The adsorbed product of the step O-H* + SiCl4 → O-SiCl3* + HCl on hydroxylated (-111) surface of monoclinic ZrO2 with 4.5 bridging OH groups per nm² (adsorbed at a surface density of 0.75 × 10¹⁴ per cm²) was studied in r²SCAN on r²SCAN+rVV10 geometries (remark: the product may have lower forms), where its ΔVL on adsorption with respect to the adsorbate-free substrate equals 0.38 eV.
Reacted trisilylamine (split into H8NSi3 (on O) and H (on Ga)) on non-crystalline InGaZnO4 carrying 6.9 OH per nm² of surface (adsorbed at a surface density of 0.86 × 10¹⁴ per cm²) was studied in r²SCAN on r²SCAN+rVV10 geometries (remark: one small patch, and a learned potential made the glass; the surface is metastable, as it has a lower form; other products may be lower), where its ΔVL on adsorption with respect to the adsorbate-free substrate equals 0.24 eV.
The adsorbed product of the step O-H* + MoO2Cl2 → O-MoO2Cl* + HCl on amorphous HfO2 with 6.7 OH per nm² (coverage 0.84 per nm²) was studied in r²SCAN on r²SCAN+rVV10 geometries (remark: one small patch, and a learned potential made the glass; the product may have lower forms), where its ΔVL on adsorption with respect to the adsorbate-free substrate equals 1.04 eV.
Within r²SCAN on r²SCAN+rVV10 geometries, reacted HCOOH (inserted into a surface Si-Si bond) on dimerized Si(100) (2×1) with a monolayer of Cl, one on each dimer atom (adsorbed at a surface density of 0.85 × 10¹⁴ per cm²) (remark: other products may be lower) is found to have a ΔVL on adsorption with respect to the adsorbate-free substrate of -0.43 eV.
Within r²SCAN on r²SCAN+rVV10 geometries, intact adsorbed AlMe2Cl on amorphous SiO2 bearing 4.1 silicon-bound CH3 groups per square nanometer (adsorbed at a surface density of 0.69 × 10¹⁴ per cm²) (remark: one small patch, and a learned potential made the glass) is found to have a ΔVL on adsorption with respect to the adsorbate-free substrate of 0.82 eV.
The adsorbed product of the step N-H* + AlMe2(OiPr) → N-AlMe(OiPr)* + CH4 on β-Si3N4(0001) with 6.0 NH2 and 6.0 NH per nm² (coverage 0.67 per nm²) was studied in r²SCAN on r²SCAN+rVV10 geometries (remark: the product may have lower forms), where its ΔVL on adsorption with respect to the adsorbate-free substrate equals 0.33 eV.
Reacted HCl (split into Cl (on Mg) and H (on O)) on bare, unpassivated (100) MgO (adsorbed at a surface density of 0.71 × 10¹⁴ per cm²) was studied in r²SCAN on r²SCAN+rVV10 geometries (remark: other products may be lower), where its ΔVL on adsorption with respect to the adsorbate-free substrate equals 0.87 eV.
Intact adsorbed BH3 on hydroxylated α-Al2O3(0001) surface with 15.3 bridging OH groups per nm² (adsorbed at a surface density of 0.73 × 10¹⁴ per cm²) was studied in r²SCAN on r²SCAN+rVV10 geometries, where its ΔVL on adsorption with respect to the adsorbate-free substrate equals 0.63 eV.
Within r²SCAN on r²SCAN+rVV10 geometries, reacted HCl (split into Cl (with no bond to the surface) and H (on O)) on AlN(10-10) with one OH on each surface Al atom and one H on each surface N atom (adsorbed at a surface density of 1.08 × 10¹⁴ per cm²) (remark: the surface is metastable, as it has a lower form; other products may be lower) is found to have a ΔVL on adsorption with respect to the adsorbate-free substrate of 0.70 eV.
The adsorbed product of the step MoO2Cl2 → MoO2Cl* + Cl* on bare r-TiO2(110) (rutile phase) (adsorbed at a surface density of 0.87 × 10¹⁴ per cm²) was studied in r²SCAN on r²SCAN+rVV10 geometries (remark: the product may have lower forms), where its ΔVL on adsorption with respect to the adsorbate-free substrate equals 0.40 eV.
Within r²SCAN on r²SCAN+rVV10 geometries, the adsorbed product of the step O-H* + Hf(NMe2)4 → O-Hf(NMe2)3* + HNMe2 on Si0.5Ge0.5(100) passivated with OH on the Si end and H on the Ge end of every dimer, switching sides from one dimer to the next in the row (adsorbed at a surface density of 0.82 × 10¹⁴ per cm²) (remark: one random arrangement of the alloy; the product may have lower forms) is found to have a ΔVL on adsorption with respect to the adsorbate-free substrate of -0.21 eV.